Simulation summary

Crystal	Space group	Method	DOS within ~0.4 eV of EF [states/eV per atom]
Bi2Pd3S2	C2/m	r2SCAN	0.299